HSE06 run on NbRh (P21/m), (010) surface, 6.8 Å film finished: WF = 4.56 eV
r2SCAN run on CuHf6As2 (#189), (10-10) surface, 6.3 Å thick layer finished: WF = 3.97 eV
vdW-DF-cx run on PtY5S4 (#139), (100) surface, 5.9 Å thick layer finished: WF = 2.53 eV
HSE06 run on AlCu2, film with its surfaces parallel to the (001) planes, roughly 11 angstroms thick (remark: doubtful) finished: WF = 4.41 eV